Compound & Space group & Theory & Remark & Formation energy [eV atom⁻¹] \\
\hline
cubic LiVF$_6$ & Fm-3m & r2SCAN+SOC & - & -3.04 \\
tetragonal zircon BiVO4 & I41/amd & rSCAN & doubtful: it includes the strain energy of another functional's geometry & -2.17 \\
cubic Ca$_2$AgSn & Fm-3m & GGA-PBEsol & - & -0.55 \\
tetragonal V$_2$Pt$_3$Zn & P4/mmm & GGA-PBEsol & - & -0.59 \\
monoclinic CuCdInS$_3$ & Cm & r²SCAN & - & -0.68 \\
orthorhombic MnFe$_2$Al$_3$ & Cmmm & HSE & - & -0.21 \\
tetragonal HfV$_3$Ru$_4$ & P4/mmm & AM05 & doubtful: it includes the strain energy of another functional's geometry & -0.27 \\
tetragonal ordered GaP$_{0.25}$Sb$_{0.75}$ & P-4m2 & r²SCAN & - & -0.25 \\
MgCdZn4O6 & Pmm2 & r²SCAN & - & -1.74 \\
orthorhombic SrYZn$_4$ & Immm & r2SCAN+SOC & - & -0.31 \\
tetragonal GdTeF & P4/nmm & GGA-PBEsol & - & -2.59 \\
rhombohedral BaIr$_2$Ni & R3m & PET-OMat-S (machine-learned potential) & - & -0.13 \\
MoRh2 & Immm & r²SCAN & - & -0.18 \\
tetragonal SrLa$_2$S$_2$H$_4$ & I4/mmm & HSE & - & -1.37 \\
tetragonal K$_2$MgCdAs$_2$ & P-4m2 & vdW-DF-C09 & - & -0.64 \\
Ag2NaLiZn2Se4 & C222 & r²SCAN & - & -0.59 \\
hexagonal Ba$_2$CuZnAl$_2$ & P-6m2 & GGA-PBEsol & - & -0.08 \\
rhombohedral BaPbTe$_2$ & R3m & HSE & doubtful: it includes the strain energy of another functional's geometry & -1.18 \\
orthorhombic Ag$_2$ZnSnS$_2$Te$_2$ & Fmm2 & r2SCAN+SOC & doubtful: it includes the strain energy of another functional's geometry & -0.33 \\
orthorhombic CaIn$_2$O$_4$ (calcium indium oxide) & Cmcm & r2SCAN+D3(BJ) & - & -2.31 \\
orthorhombic CdCu$_2$O$_3$ & Pmmn & GGA-PBEsol & - & -0.72 \\
NaLiTa2S4 & P-3m1 & r²SCAN & - & -1.43 \\
Sr2Ca2Cd2P2BiSb & Cm & r²SCAN & - & -1.02 \\
rhombohedral CdAl$_4$Sb$_4$Te & R3m & PET-OMAD-S (machine-learned potential) & - & -0.16 \\